Simulation summary

Formula; Symmetry; Case; Method; Surface energy per unit area [J m-2]
Ti4MoIr5; P4/mmm; (101) surface, 8.5 Å film; PET-OMAD-S (machine-learned potential); 2.71
tetragonal Al4NiPtIr2(110) surface; P4mm, #99; 4.2 Å thick; r2SCAN+rVV10; 2.22